First-principles data

Crystal & Case & Theory & Relative entropy at 298 K and 1 bar (vs. separated reactants) [J/(mol K)] & Hydrogen–oxygen interatomic distance for the additional bond joining the reactants [Å] & H–O Mayer BO (additional inter-reactant bond) & Hirshfeld charge of the first reactant fragment [e] \\
\hline
pre-reaction complex of the gas-phase protolysis Mo(OH)$_{3}$F$_{3}$ + H$_{2}$O → Mo(OH)$_{4}$F$_{2}$ + HF & singlet state & ωB97X-D3(BJ) & -131.0 & 1.60 & 0.18 & -0.12 \\